DFT results

DFT-PBEsol predicts that Rb2Al2Se3S in P1 has a conduction-band effective mass of 0.27 mₑ.

mBEEF predicts that KLiCu2Cl4 in I222 has a conduction-band effective mass of 0.66 mₑ.